r2SCAN+SOC gives Co3Ni in #25 a Ni orbital moment for magnetization along the b axis of 0.043 μB and an orbital contribution to the Ni magnetic moment with spins oriented along the c axis of 0.039 μB.